First-principles data

The band of the twist of CH2 bonded to C and N (mixed with the rock of CH3 bonded to C; wag of CH2 bonded to C and N; 6 modes per cell) at the reacting site after the step O-H* + Hf(NEt2)4 → O-Hf(NEt2)3* + HNEt2 on α-cristobalite SiO2(101) surface with 4.9 single silanol groups per nm² (1.6 nm² surface cell) was studied in rev-vdW-DF2 (remark: not checked against measurements; the product may have lower forms), where its infrared intensity (per cell, field normal to the surface) equals 6.2 km/mol.